{"formula": "AlN", "sg": "Pbam, #55", "case": "wavelength: 193, thickness: 2000, diameter: 80, bias: 5, gap: HSE06, bands: semilocal, hole mobility: 30, shift: 0.49", "xc": "a photodiode's simulation (drift-diffusion from r2SCAN and HSE06, with an input set by hand)", "remark": "with an input set by hand", "QE at 193 nm [%]": 100}
{"formula": "Ga2O3", "sg": "R-3", "case": "wavelength: 193, thickness: 1200, diameter: 40, bias: 3, gap: HSE06, bands: semilocal", "xc": "a photodiode's simulation (drift-diffusion, with HSE06's gap and AMSET on r2SCAN's bands)", "QE at 193 nm [%]": 100, "J_sat [A/cm²]": 3155.8}